{"formula": "the aqueous half-reaction [SbOF3(OH)2]²⁻ + 2 H⁺ + 2 e⁻ ⇌ [SbF3(OH)2]²⁻ + H2O", "xc": "ωB97M-V/SMD//B3LYP-D4 with 12 explicit outer waters", "remark": "the method's mean absolute error on like measurements is 0.19 V; a structure keeps a stray imaginary mode", "E⁰ vs. standard hydrogen electrode [V]": 0.58}
{"formula": "electrode reaction [MoO3F(H2O)]⁻ + H2O + H⁺ + e⁻ ⇄ [MoOF(OH)3(H2O)]⁻ (aqueous)", "xc": "ωB97M-V/SMD//B3LYP-D4 with no outer waters", "remark": "this method missed its lab check; the method's mean absolute error on like measurements is 0.49 V", "E⁰ vs. standard hydrogen electrode [V]": 0.10}
{"formula": "the aqueous half-reaction [WO2Cl(OH)2(H2O)]⁻ + e⁻ ⇌ [WOCl(OH)4]²⁻", "xc": "ωB97M-V/SMD//B3LYP-D4 with no outer waters and a literature proton hydration energy", "remark": "this method missed its lab check; the method's mean absolute error on like measurements is 0.49 V", "E⁰ vs. standard hydrogen electrode [V]": -1.09}
{"formula": "aqueous half-reaction [VO3F]²⁻ + H2O + H⁺ + e⁻ ⇌ [VOF(OH)3]²⁻", "xc": "LC-ωPBE-D3(BJ)/SMD//B3LYP-D4 with no outer waters", "remark": "the same calculation in ωB97M-V/SMD missed its lab check; the method's mean absolute error on like measurements is 0.44 V", "E⁰ vs. standard hydrogen electrode [V]": 0.46}